Simulation summary

According to r²SCAN+rVV10, the band of the skeletal bend at B bonded to two Cl and Si (mixed with the skeletal bend at Si bonded to B and three Si; motion of the slab's own bonds; one mode per cell) at the reacting site after the step Si-H* + BCl3 → Si-BCl2* + HCl on H-terminated Si(100)-(2×1) (one H per dimer atom) (1.2 nm² per periodic cell) (remark: the product may have lower forms; less sure, as it couples to atoms that were held) has a harmonic frequency ω of 427 cm⁻¹. At the r²SCAN+rVV10 level, the band of the O-H stretch of OH bonded to Hf (the 2nd highest in wavenumber of 3 such; one mode per cell) at the reacting site before the step Hf-O-H* + SiCl4 → Hf-O-SiCl3* + HCl (earlier: HfCl4 binds at O-H and loses Cl as HCl, then H2O replaces the grafted group's Cl with OH, releasing HCl (three times)) on hydroxylated α-cristobalite SiO₂(101) (single silanols, 4.9 OH/nm²) (1.6 nm² per periodic cell) (remark: such values missed their lab check in r2SCAN+rVV10) shows a harmonic frequency ω of 3852 cm⁻¹, an anharmonic wavenumber estimated from a Morse potential of 3667 cm⁻¹ and a ν̃_harm with H replaced by ²H of 2806 cm⁻¹. According to PBEsol at r²SCAN's lattice, Mg(Si) in beta-Si₃N₄ (charge -2, Cs symmetry, local vibrational mode: the highest of 3, mostly of atoms other than the defect's Mg) has a harmonic frequency ω of 1199 cm⁻¹.